Simulation summary

PBEsol on r2SCAN+rVV10 geometries run on free-standing ZrO2 slab (parent phase: monoclinic P21/c, orientation: (-111), cation layers: 6), bare, doped with 1 Nb for Zr and 1 N for O per 44 Å² cell, dopants in the outermost cation layer (remark: the same calculation in r2SCAN+rVV10 missed its lab check) finished: segregation energy relative to the film centre, negative if favourable = -0.445 eV per Nb
LDA on r2SCAN+rVV10 geometries run on a free-standing (001) film of 6 cation layers cut from monoclinic (P21/c) HfO2, 2×1 cell, bare, doped with 1 Nb for Hf and 1 N for O per 53 Å² cell, dopants in the outermost cation layer (remark: the same calculation in r2SCAN+rVV10 missed its lab check) finished: segregation energy relative to the film centre, negative if favourable = -0.885 eV per Nb